{"formula": "Pd2Hg", "sg": "Pnma", "xc": "GGA-PBEsol", "phonon-limited electrical resistivity at room temperature in the lowest-resistivity direction [μΩ cm]": 3.71, "electrical resistivity anisotropy ratio (max/min)": 2.06, "resistivity due to phonon scattering at 77 K, calculated with Ziman's formula [μΩ cm]": 0.86, "temperature coefficient of the phonon-limited resistivity at room temperature [% per K]": 0.351, "τ_Drude(300 K) [fs]": 50.9, "ħω_p (PBEsol) [eV]": 4.55}
{"formula": "trigonal HgAs2O6", "sg": "#162", "xc": "HSE", "calculated minimum direct band gap [eV]": 3.54, "D_calc [g/cm³]": 7.19, "E_hull (compound itself excluded from the hull) [meV per atom]": -42}
{"formula": "orthorhombic Ti2N2IBr", "sg": "#63", "xc": "r2SCAN+D4", "calculated Kane energy at the minimum direct band gap [eV]": 0.23}
{"formula": "monoclinic aluminum tantalum oxide (AlTaO4)", "sg": "#13", "case": "temperature: 300", "xc": "r²SCAN", "LTC in the direction of easiest heat flow at room temperature from the phonon Boltzmann equation at the r2SCAN level [W/(m K)]": 14.19, "lattice contribution to the thermal conductivity along the least conducting axis at room temperature, calculated by solving the BTE with the r²SCAN functional [W/(m K)]": 7.94, "ratio of maximum to minimum directional lattice thermal conductivity at room temperature from the Boltzmann transport equation with the r2SCAN functional": 1.79, "Tr(κ_L)/3 of the isotopically pure material at room temperature (BTE, r2SCAN functional) [W/(m K)]": 11.50, "mean fractional phonon linewidth at room temperature from r²SCAN Boltzmann transport calculations [%]": 1.3, "ratio of coherence conductivity κ_c to total lattice thermal conductivity κ_L at room temperature (BTE with the r2SCAN functional) [%]": 4}
{"formula": "hexagonal potassium lithium beryllium hydride (KLiBeH4)", "sg": "#173", "xc": "r²SCAN", "ion-clamped dielectric constant": 2.62, "lowest optical phonon frequency ω_opt(Γ) [cm⁻¹]": 96, "highest zone-centre vibrational frequency including the LO shift [cm⁻¹]": 1763}
{"formula": "LiRh6B4", "sg": "P-6m2", "xc": "r²SCAN", "atomic volume [Å³/atom]": 10.9}
{"formula": "CsXeF7", "sg": "P213", "xc": "r2SCAN, for one domain at 0 K", "magnitude of the longitudinal piezoelectric coefficient d_33 along c [pC/N]": 0.0}
{"formula": "tetragonal titanium manganese nickel carbide (Ti2Mn3NiC)", "sg": "#123", "xc": "r²SCAN", "current spin polarization [%]": -33, "minimum plasma frequency over all directions [eV]": 2.12, "largest principal plasma frequency [eV]": 3.73, "ρλ [10⁻¹⁶ Ω m²]": 14.3, "resistivity times electron mean free path along the axis where the product is smallest [10⁻¹⁶ Ω m²]": 10.9, "resistivity times electron mean free path along the axis where the product is largest [10⁻¹⁶ Ω m²]": 38.7}